Calculated properties

[r2SCAN] Pd4SiP (space group I4_1/amd), (110) slab, 6.0 Å film: work function = 4.6 eV
[PBEsol] Cs2HgF6 (space group Fm-3m), (110) slab, 6.4 Å film: work function = 7.1 eV
[PBEsol] LaPdIn4 (space group Cmcm), (110) surface, 13.2 Å film: work function = 3.6 eV
[r2SCAN] Nb2Mo3 (space group P4/mmm), (110) slab, 6.7 Å film: work function = 4.6 eV
[PBEsol] Hf2TaSi2, thin (100)-oriented layer, about 14 Å thick (on the ordered crystal's own axes), with Ti for the outermost Hf: work function = 4.2 eV
[PBEsol+SOC] CeNi2P2 (space group I4/mmm), (100) slab, 3.9 Å film: work function = 3.7 eV
[r2SCAN] SrPd4In6 (space group I-42m), (100) slab, 10.5 Å film: work function = 4.2 eV
[PBEsol] TiNb4Ge3 (space group I4/mcm), (101) slab, 6.7 Å film: work function = 4.0 eV